Calculated properties

## Mo-Rh-Ga compound MoRh₆Ga (P4/mmm, no. 123), +2.4% axial strain in the [100] direction
r²SCAN results
c-axis length: 3.765 Å
D_calc: 11.57 g/cm^3
mean nearest-neighbour distance: 2.680 Å
shortest Rh–neighbor distance in the first coordination shell: 2.668 Å
maximum first-shell bond length around rhodium: 2.815 Å
mean transverse strain ε_trans: -0.599 %